Computed values

formula & symmetry & system & method & result \\
\hline
W0.875Cr0.125Te2 & P63/mmc & random alloy & r2SCAN+rVV10 & mixing energy 15.7 meV/atom; interaction parameter 0.432 eV per shared site; density 9.08 g/cm³; volume above Vegard's law 0.0 % \\
SeTa$_{2}$ & P4/nmm, No. 129 & neutral missing Ta atom, Wyckoff position 2c at (0.25, 0.25, 0.76), Ta-rich limit & r2SCAN+rVV10 & formation energy 0.67 eV \\